formula; space group; functional; result
lanthanum tin telluride (La5SnTe4); I4/m, tetragonal; r2SCAN+rVV10; "elastic stiffness C11 127 GPa; elastic stiffness C12 31.5 GPa; elastic stiffness C13 13.2 GPa; elastic stiffness C33 151 GPa; elastic stiffness C44 15.8 GPa; elastic stiffness C66 33.2 GPa"
intermetallic CaScAuZn; P4mm, tetragonal; r²SCAN; "elastic stiffness C11 96.8 GPa; elastic stiffness C12 49.2 GPa; elastic stiffness C13 42.6 GPa; elastic stiffness C33 109 GPa; elastic stiffness C44 36.8 GPa; elastic stiffness C66 50.5 GPa"
intermetallic NiAl5; I4/mcm, tetragonal; r²SCAN; "interband contribution to ε_2 at 0.5 eV 115; interband contribution to ε_2 at 0.75 eV 63; interband contribution to ε_2 at 1 eV 50; interband contribution to ε_2 at 1.25 eV 42; interband contribution to ε_2 at 1.5 eV 41; interband contribution to ε_2 at 2 eV 38"
Ta2Rh5Al; Pbam; r²SCAN; "reflectance at 450 nm 55 %; reflectance at 550 nm 54 %; reflectance at 633 nm 54 %; reflectance at 650 nm 53 %"
gallium sulfide (GaS); C2/m, monoclinic; r2SCAN+rVV10; "elastic stiffness C11 39.3 GPa; elastic stiffness C12 22.7 GPa; elastic stiffness C13 18.9 GPa; elastic stiffness C22 119 GPa; elastic stiffness C23 15.1 GPa; elastic stiffness C33 87.2 GPa"
La2AgAs; Cmcm; r2SCAN+rVV10; mean atomic volume 29.8 Å3/atom
C18H28CuF2N4O6; P-1, triclinic; r2SCAN+rVV10; "energy above hull (E_hull) 168 meV atom⁻¹; cohesive energy (E_coh) 4.59 eV/atom; theoretical density 1.57 g/cc"
W2Ag3Na3O6F6; R-3, rhombohedral; r²SCAN; "average volume of sodium atoms by Bader partitioning 8.5 Å3; average volume of silver atoms by Bader partitioning 18.7 Å3; average volume of tungsten atoms by Bader partitioning 8.9 Å3; average volume of oxygen atoms by Bader partitioning 14.0 Å3; average volume of fluorine atoms by Bader partitioning 14.4 Å3"